Compound  System  Theory  Remark  Arrhenius activation energy referenced to the adsorbed state at 250 °C [eV]  log10 of the attempt frequency for reaction from the adsorbed state in s⁻¹ at 250 °C  Base-10 logarithm of the unimolecular rate constant from the adsorbed state in s⁻¹ at 250 °C
non-crystalline HfO$_2$ with 6.7 surface OH groups per square nanometer  reaction O-H* + HfI4 → O-HfI3* + HI at a full inhibitor layer of (dimethylamino)trimethylsilane (bound by SiMe3(NMe2) + H* → SiC3H9* + C2H7N; 2.5 per nm²), less one molecule per cell,, 1.19 nm² supercell, gas pressure 10 Pa  transition-state theory on r2SCAN+rVV10  not checked against measurements; a higher saddle may lie on the way; a lower path may exist; from a constrained structure, not a true saddle; one patch of a glass that a learned potential made; the rate leaves out the wait in a deeper state, so may be far too fast; the top may be a constrained point on the way into the layer; with estimated vibrations  1.00  12.8  3.2